Computed values

cubic BN (F-43m) with S on 1.56% of the N sites (1.3×10²¹ cm⁻³), periodic array of neutral dopants, at the undoped r2SCAN lattice, no spin-orbit coupling by LAK on r2SCAN geometries (remark: not checked against measurements) => electron–dopant coupling strength (RMS matrix element × cell volume, Δk = 1.74 Å⁻¹, 0.00 eV from the CB edge) 11 eV Å³
I_Se-doped wurtzite CdSe (P63mc, 2.78% of Se sites, 4.9×10²⁰ cm⁻³), without spin-orbit coupling, r2SCAN+rVV10 cell size and shape kept as before doping, periodically spaced neutral dopants by HSE06 on r2SCAN geometries (remark: not checked against measurements) => electron–dopant coupling strength (RMS matrix element × cell volume, Δk = 0.45 Å⁻¹, 0.98 eV from the CB edge) 7 eV Å³
heavily doped BP (F-43m) with 1.56% substitution of B by Si ([Si] = 6.7×10²⁰ cm⁻³), periodic dopants in the neutral charge state, lattice vectors of the r2SCAN-relaxed undoped host, spin-orbit effects omitted by LAK on r2SCAN geometries (remark: not checked against measurements) => electron–dopant coupling strength (RMS matrix element × cell volume, Δk = 0.69 Å⁻¹, 0.04 eV from the CB edge) 13 eV Å³
heavily doped GaAs (F-43m) with 3.12% substitution of Ga by Al ([Al] = 6.9×10²⁰ cm⁻³), periodic dopants in the neutral charge state, lattice vectors of the r2SCAN-relaxed undoped host, spin-orbit effects omitted by r²SCAN (remark: not checked against measurements) => electron–dopant coupling strength (RMS matrix element × cell volume, Δk = 0.96 Å⁻¹, 0.42 eV from the CB edge) 29 eV Å³
GaAs (F-43m) with B on 3.12% of the Ga sites (6.9×10²⁰ cm⁻³), periodic array of neutral dopants, at the undoped r2SCAN lattice, no spin-orbit coupling by HSE06 on r2SCAN geometries (remark: not checked against measurements) => electron–dopant coupling strength (RMS matrix element × cell volume, Δk = 0.96 Å⁻¹, 0.42 eV from the CB edge) 88 eV Å³
Ge_Sn-doped Zn2SnO4 (P4122) at 12.5% site fraction, 1.5×10²¹ Ge/cm³, periodic dopants in the neutral charge state, lattice vectors of the r2SCAN-relaxed undoped host, spin-orbit effects omitted by LAK on r2SCAN geometries (remark: not checked against measurements) => electron–dopant coupling strength (RMS matrix element × cell volume, Δk = 0.81 Å⁻¹, 1.69 eV from the CB edge) 11 eV Å³
AlN:P (P63mc, [P] = 1.3×10²¹ cm⁻³, 2.78% of N sites), periodic dopants in the neutral charge state, lattice vectors of the r2SCAN-relaxed undoped host, spin-orbit effects omitted by HSE06 on r2SCAN geometries (remark: not checked against measurements) => electron–dopant coupling strength (RMS matrix element × cell volume, Δk = 0.63 Å⁻¹, 0.80 eV from the CB edge) 60 eV Å³
antimony-doped TiO2 in the anatase (I41/amd) structure (Sb on 1.56% of Ti sites, 4.6×10²⁰ Sb atoms per cm³), periodic dopants in the neutral charge state, lattice vectors of the r2SCAN-relaxed undoped host, spin-orbit effects omitted by LAK on r2SCAN geometries (remark: not checked against measurements) => electron–dopant coupling strength (RMS matrix element × cell volume, Δk = 0.66 Å⁻¹, 0.12 eV from the CB edge) 36 eV Å³
1.3×10²¹ cm⁻³ O-doped SiC (polytype 4H, P63mc, Si-site dopant fraction 2.78%), ordered neutral dopant array, h-type site with 4 carbon neighbours, undoped r2SCAN cell, mirror (m) site symmetry, no spin-orbit coupling by LAK on r2SCAN geometries (remark: not checked against measurements; another form is close in energy, and other methods may prefer it) => electron–dopant coupling strength (RMS matrix element × cell volume, Δk = 0.79 Å⁻¹, 0.40 eV from the CB edge) 58 eV Å³
GaAlAs2 (P-4m2) containing 1.4×10²¹ Te atoms/cm³ in place of 6.25% of the As atoms, ordered alloy, periodic dopants in charge state q = 0, undoped lattice parameters from r2SCAN, w/o SOC by HSE06 on r2SCAN geometries (remark: not checked against measurements) => electron–dopant coupling strength (RMS matrix element × cell volume, Δk = 1.11 Å⁻¹, 0.00 eV from the CB edge) 13 eV Å³
rutile GeO2 (P42/mnm) with F on 2.08% of the O sites (1.5×10²¹ cm⁻³), periodic array of neutral dopants, at the undoped r2SCAN lattice, no spin-orbit coupling by LAK on r2SCAN geometries (remark: not checked against measurements) => electron–dopant coupling strength (RMS matrix element × cell volume, Δk = 0.73 Å⁻¹, 1.54 eV from the CB edge) 29 eV Å³
In2O3:Hf (Ia-3, [Hf] = 4.8×10²⁰ cm⁻³, 1.56% of In sites), periodically repeated neutral dopants, site with 6 O neighbors and point symmetry 2, r2SCAN lattice constants of the pristine host, no SOC by LAK on r2SCAN geometries (remark: not checked against measurements; another form is close in energy, and other methods may prefer it) => electron–dopant coupling strength (RMS matrix element × cell volume, Δk = 0.54 Å⁻¹, 0.99 eV from the CB edge) 44 eV Å³